| Formula | Symmetry | Method | Result |
|---|---|---|---|
| Ca2MgWO6 | I4/m, no. 87 | r²SCAN | mn* parallel to the (001) plane 2.2 mₑ; electron mass parallel to the c-axis 1.0 mₑ |
| UH2Cl2 | R-3m, no. 166 | r²SCAN+rVV10 | mn* parallel to the (001) plane 3.2 mₑ |
| PdCr(NH3)4O4 | I4_1/amd, no. 141 | r²SCAN+rVV10 | mn* parallel to the (001) plane 9.4 mₑ; electron mass parallel to the c-axis 21 mₑ |
| CsGeSb | P3m1, no. 156 | r²SCAN+rVV10 | mn* parallel to the (001) plane 0.31 mₑ; electron mass parallel to the c-axis 0.44 mₑ |
| MoO3 | Pc | r²SCAN+rVV10 | electron mass parallel to the c-axis 0.57 mₑ; electron effective mass along the b axis 1.0 mₑ |
| C4H6BCrF5N2 | C2/c, no. 15 | r²SCAN+rVV10 | me* (⊥ ab) 2.0 mₑ; electron effective mass me* along the a direction 17 mₑ; electron effective mass along the b axis 23 mₑ |
| EuCrO4(OH) | P2_1/c, no. 14 | r²SCAN | electron effective mass along a direction 6° from [100] 27 mₑ; electron effective mass at 6° from the normal to the ab plane 45 mₑ; electron effective mass along the b axis 50 mₑ |
| YAgTeS | P2_1, no. 4 | r²SCAN+rVV10 | electron effective mass at 9° from [10−1] 0.51 mₑ; electron effective mass at 17° from [101] 0.69 mₑ; electron effective mass along the b axis 0.90 mₑ |